DFT results

| Crystal | Symmetry | Method | Centre of the most intense infrared absorption band [cm-1] | IR intensity of the most intense mode [km/mol] | ΣI_IR [km/mol] | ωLO,max [cm-1] |
|---|---|---|---|---|---|---|
| orthorhombic K2AgP | Cmcm, No. 63 | r2SCAN+rVV10 and r2SCAN | 252 | 216 | 717 | 328 |
| monoclinic Ba3La2(CO3)5F2 | C2/m, No. 12 | DFT-r2SCAN | 1429 | 5914 | 19468 | 1551 |